formula & space group & theory & volume [Å³/atom] \\
\hline
Sc$_3$BiN & No. 166 & r²SCAN & 18.1 \\